{"compound": "low-cristobalite SiO2 (101) facet terminated by single silanols at 4.9/nm²", "system": "C atom (in a molecule with no bond to the surface; bonded to 3 H and C; one of 3 alike) of intact adsorbed tBuOH, coverage 0.61 per nm²", "method": "r2SCAN ΔSCF on r2SCAN+rVV10 geometries", "remark": "not checked against measurements", "core-level C 1s binding-energy shift (relative to C bonded to 3 H and C in gaseous tBuOH) [eV]": 0.14, "initial-state part of the C 1s shift (relative to C bonded to 3 H and C in gaseous tBuOH) [eV]": 0.71, "final-state (screening) part of the C 1s shift (relative to C bonded to 3 H and C in gaseous tBuOH) [eV]": -0.57}
{"compound": "hydroxylated m-HfO2(001) slab with 7.6 bridge-bonded OH per nm² of surface", "system": "C atom (bonded to 3 H and C) of intact adsorbed EtSH, coverage 0.95 per nm²", "method": "r2SCAN ΔSCF on r2SCAN+rVV10 geometries", "remark": "not checked against measurements", "E_b(C 1s) − E_b(1s of C bonded to 3 H and C in gaseous EtSH) [eV]": -0.48, "initial-state part of the C 1s shift (relative to C bonded to 3 H and C in gaseous EtSH) [eV]": 0.63, "final-state (screening) part of the C 1s shift (relative to C bonded to 3 H and C in gaseous EtSH) [eV]": -1.11}